DFT results

When Nb6GaSb (space group P-4m2) (2 + 2 superlattice) is calculated with DFT-PBE, the volume is 18 Å³/atom.
We ran DFT-r2SCAN on a sheet of TaSSe (bilayer, 0° twist, Se at the hollow site) (remark: doubtful) and found that its work function is 5.9 eV.
When ordered Hg0.5Zn0.5S0.5Te0.5 (space group P3m1) is calculated with Stillinger-Weber (force field), the volume is 27 Å³/atom.
We ran DFT-PBEsol on Li4Ag2BiSb (space group P-4m2) (superlattice with a 2 + 2 repeat) and found that its formation energy is -0.4 eV/atom.
When a sheet of bismuth triselenide (Bi2Se3) (two monolayers stacked with a 180° twist, selenium above bismuth) is calculated with SevenNet-l3i5+D3(BJ) (machine-learned potential), the binding energy of the two layers is 0.350 J/m².
We ran optB88-vdW on LaYCF (space group R3m) (superlattice with a 1 + 1 repeat) and found that its volume is 18 Å³/atom.
When CoPtNi (space group Imm2) is calculated with LAK, the spin polarisation near the Fermi level is -65.21 % and the largest spin moment on one atom is 2.141 μB.
We ran DFT-HSE06 on a sheet of bismuth(III) telluride (Bi2Te3) (double layer, interlayer rotation 180°, Te–Te eclipsed across the interface) and found that its ionization potential is 5.5 eV.
When TiTaN2 (space group P-6m2) is calculated with PET-MAD-S 1.6 (machine-learned potential), the bulk modulus is 271 GPa.
We ran r²SCAN+rVV10 on a sheet of SnBiSbTe4 (parallel-stacked bilayer with Te directly above non-interfacial Te) and found that its calculated smallest direct gap is 0.585 eV.
When a sheet of hafnium(IV) selenide (HfSe2) (parallel-stacked bilayer with Se directly above non-interfacial Se) is calculated with PBE0@PBE, the calculated band gap is 1.9 eV.
We ran PET-OMAD-S (machine-learned potential) on ordered Cd0.5Zn0.25Hg0.25S0.5Se0.5 (space group P3m1) (superlattice with a 3 + 3 repeat) and found that its shear modulus (Hill average) is 17.35 GPa, its Young's modulus (Hill average) is 47.30 GPa, its Poisson's ratio (Hill average) is 0.363, its longitudinal speed of sound in a polycrystal is 3.697 km/s, its transverse speed of sound in a polycrystal is 1.715 km/s and its elastic Debye temperature is 196.5 K.